Simulation summary

Calculations on surface-bound SiH3I on (210)-oriented HfSi (silicon termination, axial lengths b < c < a) with rev-vdW-DF2 (remark: this method missed its lab check on binding energies; some starts fell apart, so it may be short-lived) yield a ΔG_ads (harmonic approximation, 200 °C, 10 Pa) of -0.72 eV, a ΔG_ads (harmonic approximation, 300 °C, 10 Pa) of -0.46 eV and a ΔG_ads (harmonic approximation, 400 °C, 10 Pa) of -0.21 eV. Calculations on PtF6 adsorbed on Si-terminated PtSi(011) (axes b < a < c) with optB88-vdW//rev-vdW-DF2 (remark: the same calculation in rev-vdW-DF2 missed its lab check on binding energies; some starts fell apart, so it may be short-lived) yield a ΔG_ads (harmonic approximation, 200 °C, 10 Pa) of -5.34 eV, a ΔG_ads (harmonic approximation, 300 °C, 10 Pa) of -5.09 eV and a ΔG_ads (harmonic approximation, 400 °C, 10 Pa) of -4.84 eV. Calculations on CH3CCN(CH3)CH3 adsorbed on the Al/Ni-terminated NiAl(110) surface with optB88-vdW//rev-vdW-DF2 (remark: the same calculation in rev-vdW-DF2 missed its lab check on binding energies) yield a ΔG_ads (harmonic approximation, 200 °C, 10 Pa) of -0.69 eV, a ΔG_ads (harmonic approximation, 300 °C, 10 Pa) of -0.37 eV and a ΔG_ads (harmonic approximation, 400 °C, 10 Pa) of -0.05 eV. Calculations on CH3CHCHC(CH3)O adsorbed on Mo(110) with RPBE//rev-vdW-DF2 (remark: the same calculation in rev-vdW-DF2 missed its lab check on binding energies) yield a ΔG_ads (harmonic approximation, 200 °C, 10 Pa) of 0.16 eV, a ΔG_ads (harmonic approximation, 300 °C, 10 Pa) of 0.48 eV and a ΔG_ads (harmonic approximation, 400 °C, 10 Pa) of 0.79 eV.